Computed values

We ran GGA-PBEsol on the (001) facet of yttrium(III) oxide in P-421c, no. 114 (8.8 Å film) and found that its surface energy is 1.31 J/m2. When Y2O3 (cubic, Ia-3) is measured, the mean surface energy is 1.66 J/m² (surface enthalpy).